{"formula": "low quartz (SiO2)", "case": "P–Ga defect pair (P_Si–Ga_Si), charge +1, spin 1/2, about C1 symmetry, nucleus: O with 1 Si at 1.69 Å and 1 Ga at 1.92 Å, with the most spin", "xc": "HSE", "remark": "HSE06, which gave the structure, may spread the hole too far", "net p spin on the atom (in its PAW sphere) [electrons]": 0.656}
{"formula": "O interstitial defect in amorphous InGaZnO4, cooling rate = 270 K/ps", "case": "site whose q = 0 relaxed structure is a peroxide, cation distances 1.94 Å (Zn) and 1.98 Å (Zn) for one O, 1.93 Å (Zn) and 2.15 Å (In) for the other", "xc": "HSE06 (relaxed in HSE06)", "remark": "a learned potential made the glass; not checked against measurements, and a related check on crystals missed; one site in one model; includes a lasting rearrangement of the glass", "effective correlation energy U [eV]": -0.37}
{"formula": "zinc-blende BP", "sg": "F-43m", "case": "Mo on B's site, neutral, 1 unpaired electron, 1e20 defects/cm³, 300 K, relaxation-time approximation", "xc": "HSE06 (partly with r2SCAN force constants) + T-matrix and Boltzmann transport", "remark": "the same calculation in r2SCAN missed its lab check; leaves out scattering by the defect's spin or reorientation; rough, as its electronic state depends on the k-points; the force constants are rough", "phonon frequency (below which 50% of the heat is carried) [THz]": 5.2, "phonon mean free path (below which 50% of the heat is carried) [nm]": 110}
{"formula": "monoclinic HfO2", "sg": "No. 14", "case": "vanadium atom occupying a Hf lattice site, charge 0, spin 1/2, about C1 symmetry, nucleus: O with 1 V at 1.95 Å and 2 Hf at 2.05 to 2.06 Å, 1.95 Å from the atom with the most spin", "xc": "HSE", "principal ¹⁷O hyperfine value (smallest in size) [MHz]": -3.65, "principal ¹⁷O hyperfine value (middle in size) [MHz]": 4.63, "principal ¹⁷O hyperfine value (largest in size) [MHz]": 8.76, "core-polarization part of the isotropic ¹⁷O hyperfine coupling [MHz]": -1.21}